First-principles data

Crystal, Symmetry, System, Functional, Remark, Result
MoO2 (molybdenum oxide), P42/mnm, lattice fixed to that of VO2, mBEEF, -, density of states within about 0.2 eV of the Fermi level 0.524 states/eV per atom
Sc3AlO (scandium aluminum oxide), Cmmm, -, PBEsol, without LO-TO splitting, highest zone-center phonon 511 cm⁻¹
Mg2Sc2MoWO8, C2/m, at 15 GPa, HSE06, not the ground state, lattice constant a 10.34 Å; lattice constant b 6.183 Å; lattice constant c 5.606 Å; density 6.008 g/cm³; mean distance to the nearest neighbour 1.952 Å; shortest distance from Mg to its first shell of neighbours 1.897 Å
Ti-Ag-Zn compound TiAgZn2, Fm-3m, -, PBEsol, -, volume 15 Å³ per atom